Ba3SrCa2Mg2 [Immm] was studied in BEEF-vdW (remark: doubtful: it includes the strain energy of another functional's geometry), where its mixing enthalpy with respect to Immm Ba₃Sr₃Mg₂ and Immm Ba₃Ca₃Mg₂ equals -0.858 meV per atom.